{"compound": "CsMgSbBr6", "space_group": "P312", "system": "at 1.5 GPa", "method": "r²SCAN+D3(BJ)", "remark": "without LO-TO splitting", "top zone-centre optical mode [1/cm]": 261}
{"compound": "MgCd2Zn3Se6", "space_group": "P3m1", "method": "DFT (PBEsol)", "remark": "without LO-TO splitting", "top zone-centre optical mode [1/cm]": 311}
{"compound": "ZrTiTe4Br4", "space_group": "C2", "method": "BEEF-vdW", "remark": "without LO-TO splitting", "top zone-centre optical mode [1/cm]": 243}
{"compound": "Ga₃AlAs₄", "space_group": "P3m1, #156", "method": "PET-OMAD-S (machine-learned potential)", "remark": "without LO-TO splitting", "top zone-centre optical mode [1/cm]": 357}